DFT results

When ordered Ta0.5Nb0.5Co (P21/m) is calculated with MACE-MPA-0 (machine-learned potential) (remark: without LO-TO splitting), the highest phonon wavenumber at q = 0 (without LO–TO splitting) is 213 cm-1.

When ScZrTiAl (P4/nmm) is calculated with PBEsol (remark: without LO-TO splitting), the highest phonon wavenumber at q = 0 (without LO–TO splitting) is 284 cm-1.